DFT results

Formula	Case	Method	Remark	Mole fraction in the saturated vapor at a total pressure of 1 Torr
gaseous Zn2(S2CNEt2)4 in the saturated vapor over solid Zn2(S2CNEt2)4	molecular crystal, space group P21/c, 2 formula units per primitive cell	r²SCAN-D4//rev-vdW-DF2	the same calculation in rev-vdW-DF2 missed its lab check on differences between like compounds; melting and decomposition are ignored; this method overstates metal-organics' vapor pressures, on average over tenfold	8.1e-06
gaseous ZnC7H14O in the saturated vapor over solid Zn4(C5H9O)4(Et)4 (C5H9O has SMILES [O-]CC1CCC1)	molecular crystal, space group I41/a, 2 formula units per primitive cell	r²SCAN-D4//rev-vdW-DF2	the same calculation in rev-vdW-DF2 missed its lab check on differences between like compounds; melting and decomposition are ignored; this method overstates metal-organics' vapor pressures, on average over tenfold	0.00014
gaseous BiF5 in the saturated vapor over solid BiF5	chain structure, space group I4/m, 1 formula unit per primitive cell	r²SCAN-D4//rev-vdW-DF2	the same calculation in rev-vdW-DF2 missed its lab check on differences between like compounds; melting and decomposition are ignored; the crystal's bond lengths may be wrong, to judge by measurements	0.065